OFR2 gives the (001) surface of IrGaGe2 (space group Cmcm) (11.7 Å film) a work function Φ of 4.4 eV.
BEEF-vdW predicts that the (100) facet of Ru2CuO6 (space group P42/mnm) (9.0 Å film) has a work function Φ of 6.5 eV.
LDA gives the (11-20) facet of ZnMoN2 (space group P63/mmc) (5.8 Å film) a work function Φ of 4.4 eV.
PBEsol gives the (10-10) facet of NbIrCo (space group P63/mmc) (10.9 Å film) a work function Φ of 3.8 eV.
HISS gives the (110) surface of Ta2MoN3 (space group Pmc21) (8.2 Å film) a work function Φ of 3.8 eV.
HSE06 gives the (10-10) facet of SrPd2Ga (space group P63/mmc) (7.5 Å film) a work function Φ of 3.2 eV.
optPBE-vdW predicts that the (010) surface of Sc7Co2Se2 (space group Imm2) (20.7 Å film) has a work function Φ of 3.9 eV.
optB88-vdW predicts that the (010) facet of ScHf5C6 (space group C2/m) (14.7 Å film) has a work function Φ of 3.7 eV.
LDA gives the (0001) facet of Cr3C2 (space group R-3c) (4.5 Å film) a work function Φ of 5.8 eV.
HSE06 predicts that the (001) facet of Ca4Ir (space group I41/amd) (6.1 Å film) has a work function Φ of 3.0 eV.
r²SCAN predicts that the (100) facet of CaZn3Ga (space group I4mm) (4.2 Å film) has a work function Φ of 3.6 eV.
BEEF-vdW predicts that the (100) facet of SrIn8 (space group I4/mmm) (4.9 Å film) has a work function Φ of 4.2 eV.
r²SCAN gives the (110) facet of IrRh2Ni2Al5 (space group P4/mmm) (8.3 Å film) a work function Φ of 4.8 eV.
PBEsol gives the (11-20) facet of Pt2NiSi4 (space group R-3m) (7.5 Å film) a work function Φ of 5.0 eV.
v2-sregTM predicts that the (11-20) surface of Sn2AsTe (space group R-3m) (4.2 Å film) has a work function Φ of 4.7 eV.
optPBE-vdW predicts that the (001) facet of Fe4Co3 (space group I4/mmm) (9.8 Å film) has a work function Φ of 4.3 eV.
r²SCAN gives the (101) facet of Z phase (NbCrN) (11.1 Å film) a work function Φ of 4.2 eV.
PBEsol gives the (010) facet of WNiAl (space group Cmmm) (14.7 Å film) a work function Φ of 4.5 eV.
PBEsol predicts that the (11-20) facet of PtNi3Cu2Al4 (space group P3m1) (6.0 Å film) has a work function Φ of 4.7 eV.
r²SCAN gives the (11-20) facet of RuRhCoAl3 (space group P3m1) (4.1 Å film) a work function Φ of 4.8 eV.
PBEsol gives the (100) surface of TiSiSb (space group P4/nmm) (9.0 Å film) a work function Φ of 4.3 eV.
optPBE-vdW gives the (111) facet of L12 TaRh3 (13.3 Å film) a work function Φ of 5.1 eV.
PBEsol predicts that the (001) facet of SrPtIn (space group P213) (10.5 Å film) has a work function Φ of 3.6 eV.
optB86b-vdW+SOC gives the (110) facet of IrCoGe2 (space group Fm-3m) (6.3 Å film) (remark: doubtful) a work function Φ of 4.9 eV.
r2SCAN+rVV10 predicts that the (001) surface of Mn3P (space group Cmcm) (5.2 Å film) (remark: not the ground state) has a work function Φ of 3.9 eV.
PBEsol gives the (100) surface of Sr2Pt2In (space group C2/c) (9.9 Å film) a work function Φ of 2.9 eV.
LDA gives the (10-10) facet of WPt3 (space group P63/mmc) (9.5 Å film) a work function Φ of 5.5 eV.
PBEsol predicts that the (100) facet of Ni2MnGa (space group I4/mmm) (3.7 Å film) has a work function Φ of 4.4 eV.
MGGAC predicts that the (101) facet of V3Mo2Ru (space group P4/mmm) (11.4 Å film) has a work function Φ of 3.9 eV.
HISS gives the (010) facet of TaV4Ga3 (space group Immm) (10.3 Å film) a work function Φ of 4.8 eV.
PBEsol predicts that a (10-10) film of TiCoGe (about 10 Å thick (on the ordered crystal's own axes), with Mo for the outermost Co) has a work function Φ of 4.3 eV.
LDA predicts that a (0001) film of Pt2In3 (about 11 Å thick) has a work function Φ of 4.3 eV.